Computed values

- cubic Cu(100)/cubic GaAs(100): r²SCAN+rVV10 shortest interfacial contact distance 2.38 angstrom, interfacial dipole energy -1.11 eV
- Fm-3m CoSi2(111) on I-42d AgGaS2(110): r²SCAN+rVV10 with HSE06 band edges (remark: this method failed a lab check: a barrier's change between two metals on one substrate) n-type Schottky barrier 0.43 eV, p-type Schottky barrier 1.84 eV
- cubic Pd(111)/rhombohedral Al2O3(0001): r²SCAN+rVV10 shortest interfacial contact distance 2.47 angstrom, interfacial dipole energy 0.64 eV
- NbNi2Te3 (2L): r²SCAN+rVV10 (remark: this method failed a lab check: work of separation) ideal work of separation 0.356 J m-2